Simulation summary

trigonal HfZrS$_4$ (space group P-3m1), 2 + 2 superlattice / rev-vdW-DF2 / lattice thermal conductivity (κ$_{xx}$ + κ$_{yy}$ + κ$_{zz}$)/3 at 300 K 8.920 W m-1 K-1 / in-plane (⊥ c) lattice thermal conductivity at 300 K 12.72 W m-1 K-1 / lattice contribution to the c-axis thermal conductivity at 300 K 1.310 W m-1 K-1 / average lattice thermal conductivity of the isotopically pure crystal at 300 K 9.052 W m-1 K-1